{"formula": "monoclinic K2 P4 S7", "sg": "C2/c", "xc": "r2SCAN", "volume [Å³ per atom]": 25.6}